First-principles data

When dissociative electron ionisation of an isolated VBr molecule into V⁺, neutral Br and 2 outgoing electrons is calculated with PBE0-D3(BJ)//ωB97X-D3(BJ) (remark: not checked against measurements; includes a large, rough spin-orbit shift), the thermodynamic energy threshold E<sub>thr</sub> at 0 K is 10.46 eV.